Pt7 Sr3 Zn2 (C2/m), neutral Pt on the Zn site (Pt(Zn)), 48-atom cell, from the pure elements; DFT (r2SCAN); formation energy: 0.74 eV
O8 Sc1 Si2 Ta1 (I-4), neutral Ta on the Si site (Ta(Si)) (site 1 of 2), 24-atom cell, from the pure elements; hybrid DFT (HSE06) (remark: doubtful: it includes the strain energy of another functional's geometry); formation energy: 1.86 eV
Bi1 Hf2 Na1 O6 (C2/m), neutral vacant O site (Va(O)) (3-fold site), 30-atom cell, from the pure elements; SevenNet-0 (machine-learned potential); formation energy: 4.77 eV
Se8 Ta1 Ti1 Zr2 (C2/m), neutral vacant Se site (Va(Se)) (site 4 of 4), 24-atom cell, from the pure elements; rVV10; formation energy: 3.23 eV